Simulation summary

formula; system; theory; remark; result
H–Si(100)(2×1) with one Si–H bond per dimer atom; "band of the symmetric Si-O stretch of O bonded to C and Si (mixed with the Si-C stretch of CH2 bonded to C and Si; one mode per cell) at the reacting site after the step Si-H* + Si(nPr)(OMe)3 → Si-Si(nPr)(OMe)2* + MeOH, 1.2 nm² supercell"; rev-vdW-DF2; the product may have lower forms; mean bond distance of the stretching bonds 1.660 Å
α-cristobalite SiO2(101) slab bearing 4.9 single silanols (≡Si-OH) per square nanometer of surface; band of the O-H stretch of OH bonded to Si (one mode per cell) at the reacting site before the step O-SiH3* + H2O → O-SiH2(OH)* + H2 (earlier: SiH3(NiPr2) binds at O-H and loses NiPr2 as HNiPr2), 1.6 nm² supercell; r2SCAN+rVV10; -; "mean bond distance of the stretching bonds 0.963 Å; Cartesian harmonic force constant k coupling the two atoms along their bond 48.5 eV/Å²"